Calculated properties

Compound; Symmetry; Functional; Result
C11H4Cl2F3N5O3S4; P-1; r2SCAN+rVV10; mean atomic volume 13.0 Å3/atom
C39H32CuIOP2; P1; r2SCAN+rVV10; "E above hull 171 meV atom⁻¹; cohesive energy 5.16 eV atom⁻¹; mass per unit volume 1.63 g/cm^3; formation energy per atom including spin-orbit coupling -0.019 eV atom⁻¹"
C9H7N3OS; P-1; r2SCAN+rVV10; bulk modulus 13 GPa
K2As3; Fmmm; r2SCAN+rVV10 shifted to the HSE06 gap; "calculated excess of the optical onset over the energy gap 0.05 eV; E_onset (direct absorption, α = 10/μm) 1.43 eV; direct contribution to the absorption coefficient at 589 nm 28 per μm; photovoltaic efficiency limit of a 0.5 μm film from direct optical transitions 24.3 %"
AgHgNiF6; C2/c; r2SCAN+U; "n(Ag 4d) per atom summed over filled states 9.3; Ag 4d-band center vs. VBM (occupied states) -2.11 eV; n(Hg 5d) per atom summed over filled states 9.9; Hg 5d-band center vs. VBM (occupied states) -4.31 eV; n(Ni 3d) per atom summed over filled states 8.1; Ni 3d-band center vs. VBM (occupied states) -1.89 eV"
Sm2Mo2O7; I4_1/a; r2SCAN+U; "conduction-band effective mass parallel to the ab plane 1.5 m_0; conduction-band effective mass along c 2.4 m_0"
V3PdN; Pm-3m; DFT (r2SCAN); "elastic modulus c11 410 GPa; elastic modulus c12 106 GPa; elastic modulus c44 113 GPa"
BaYAuSe3; Cmcm; hybrid DFT (HSE06); calculated band-gap energy 1.94 eV
KCmS2; R-3m; r2SCAN+rVV10; "n(K 3p) per atom summed over filled states 6.0; K 3p-band center vs. VBM (occupied states) -12.91 eV; Cm 6d electron count per atom (filled states) 1.8; Cm 5f electron count per atom (filled states) 7.1; centroid of the occupied Cm 5f PDOS (VBM set to zero) -2.06 eV; n(S 3p) per atom summed over filled states 4.8"
PaU4O10; I4/m; hybrid DFT (HSE06); calculated E_g (one spin channel) 5.47 eV
KErP2S7; P2_1/c; DFT (r2SCAN); "elastic modulus c11 34.8 GPa; elastic modulus c12 14.1 GPa; elastic modulus c13 14.0 GPa; elastic modulus c22 36.9 GPa; elastic modulus c23 14.1 GPa; elastic modulus c33 63.7 GPa"
SrLa3Ir; Imma; DFT (r2SCAN); formation energy -0.36 eV atom⁻¹
Fr5AgSb2; R-3m; r2SCAN+rVV10; "density-of-states mass of conduction electrons 0.15 m_0; CB effective density of states at 300 K 1.5e+18 per cm³; energy of the next conduction band above the lowest one 1.01 eV; hole effective mass 0.83 m_0; m*_DOS,h 1.7 m_0; effective DOS N_v (T = 300 K) 5.6e+19 per cm³"
TiNbO4; P2_1/c; r2SCAN+U; "V_zz at the Ti nucleus 3.87 ×10²¹ V/m²; EFG asymmetry (Ti) 0.13; unsigned quadrupole coupling constant (QCC) of Ti 23.1 MHz; highest pure quadrupole resonance frequency of titanium 4.94 MHz; V_zz at the Nb nucleus -5.91 ×10²¹ V/m²; EFG asymmetry (Nb) 0.52"
monoclinic lanthanum scandium borate; C2/c; DFT (r2SCAN); r2SCAN-calculated gap in the absence of spin-orbit effects 4.99 eV
Y5NiBi2; Pnma; r2SCAN+rVV10; "minimum Y–Ni interatomic distance 2.71 angstrom; minimum Y–Bi interatomic distance 3.14 angstrom"